Calculated properties

compound & space group & system & functional & third- to second-order force ratio F3/F2 in percent at classical thermal displacements & four-phonon scattering as a percentage of all scattering of heat-carrying phonons & percentage contribution of tunneling to thermal conductivity \\
\hline
rhombohedral MgSb2Te4 & R-3m & T = 300 K & r2SCAN+rVV10 & 23 & 9 & 10 \\
Rb2ThF6 & P-62m & at 300 K & DFT-r2SCAN & 20 & 15 & 11 \\
monoclinic MnF3 & C2/c & T = 600 K & r2SCAN+U & 28 & 19 & 25 \\
CaMg2N2 & P-3m1 & at 600 K & DFT-r2SCAN & 21 & 13 & 7 \\
D019 Ni3Sn & - & T = 600 K & DFT-r2SCAN & 24 & 16 & 11 \\
orthorhombic BaZnMnTe3 & Cmcm & T = 300 K & r2SCAN+rVV10 & 25 & 13 & 17 \\
orthorhombic Zr3WN6 & Cmc2_1 & T = 300 K & DFT-r2SCAN & 13 & 3 & 6 \\
cubic CuAlCr4S8 & F-43m & T = 300 K & DFT-r2SCAN & 16 & 6 & 1 \\
rhombohedral FeAuF6 & R-3 & T = 300 K & r2SCAN+U & 22 & 10 & 4 \\
orthorhombic Nd3Si2O8Cl & Pnma & T = 600 K & DFT-r2SCAN & 19 & 9 & 21 \\
Tl2Au4S3 & Pmmn & at 300 K & DFT-r2SCAN & 23 & 23 & 24 \\
orthorhombic Ho2SiO4Se & Pbcm & T = 300 K & DFT-r2SCAN & 14 & 4 & 10 \\